First-principles data

Q: What does DFT (r2SCAN) give for Fe migration by the vacancy mechanism in TiC in Fm-3m (on Ti's site, paired with a vacancy of Ti)?
A: The Q_Bader(Fe), lowest-energy state is 0.96 e, the Fe magnetic moment in the lowest-energy configuration is 2.45 μ_B, the defect-induced volume change upon relaxation, lowest-energy state is -4.1 Å3 and the shortest Fe-C distance in the lowest-energy state is 1.99 Å.